According to rev-vdW-DF2, SiF4 adsorbed on Ru/Si-terminated CsCl-type RuSi(110) precovered with 14.4 Si per nm² (0.97 nm² cell) has a d(F–Si) in the adsorbate of 1.57 angstrom.